Calculated properties

r²SCAN run on a-InGaZnO4 cooled at a rate of 3 × 10¹² K/s, O atom (bonded to 2 In and 2 Zn at 1.98 to 2.24 Å), defect-free quenched configuration #2 (remark: such values missed their lab check; a learned potential made the glass) finished: ¹⁷O quadrupole coupling C_Q (eQV_zz/h) = -2.24 MHz, asymmetry parameter of the nuclear quadrupole interaction = 0.76